Computed values

We ran LDA on orthorhombic Ca3Mn2O7 (Cmc2_1) (remark: not the ground state) and found that its highest spin moment of any atom is 2.802 μB.
We ran PBEsol+D3(BJ) on Mg2Al2Se3Te2 (P-3m1) and found that its hole effective mass mh* harmonically averaged over directions is 0.517 m_0, its GH is 22.89 GPa, its Young's modulus (Voigt–Reuss–Hill average) is 58.35 GPa, its elastic stiffness c11 is 84.79 GPa and its elastic stiffness c12 is 31.14 GPa.
We ran PBEsol on the (110) surface of intermetallic HfPd2In (P4/mmm) (thickness t = 7.1 Å) and found that its density of electronic states g(E) within roughly 0.2 eV on either side of the Fermi level is 0.638 states/eV per atom.
When Sr3MgP (Pm-3m) is calculated with optB88-vdW, the density of electronic states g(E) within roughly 0.4 eV on either side of the Fermi level is 0.810 states/eV per atom.
We ran PBEsol on the (010) surface of intermetallic BaCo2Ga5 (Immm) (thickness t = 6.9 Å) and found that its surface energy is 1.18 J m-2.
We ran r2SCAN+rVV10 on the (11-20) surface of ordered Mg0.4Zn0.6S0.8Te0.2 (R3m) (thickness t = 7.9 Å) (remark: doubtful: it includes the strain energy of another functional's geometry) and found that its surface energy is 0.45 J m-2.
We ran PBEsol on Mo2Sb3 (molybdenum antimonide) (C2/m) and found that its density of electronic states g(E) within roughly 0.2 eV on either side of the Fermi level is 0.442 states/eV per atom.
When the (010) surface of SrH2PbO2Br2 (Cm) (4.0 Å film) is calculated with sX-LDA, the calculated Eg is 3.94 eV.
We ran r2SCAN on Na substituting for Ge in HfGeO4 (C2/c) (1 in 4) and found that its net magnetic moment of the simulation cell (spin only) is 3 μB and its highest spin moment of any atom is 0.535 μB.
We ran TM on the (110) surface of BaAgAsTe3 (P21/m) (7.8 Å film) and found that its electron affinity is 3.27 eV.
When substitutional Ge on the Ga site in Ga4NPAs2 (I-42m) (substitution level 1/16) is calculated with r2SCAN (remark: doubtful), the energy of substitution is 1.45 eV.
When CdZn2O3 (cadmium zinc oxide) (I-4m2) is calculated with r2SCAN, the volume per atom is 13.1 A^3/atom.